Simulation summary

compound & space group & functional & computed band gap [eV] & observed \\
\hline
clausthalite (lead selenide) & - & HSE06@PBE & 0.63 & band gap 0.26 eV (rocksalt, direct) \\
trigonal In$_2$AlN$_3$ & P-3m1, no. 164 & HSE06@PBE & 2.22 & - \\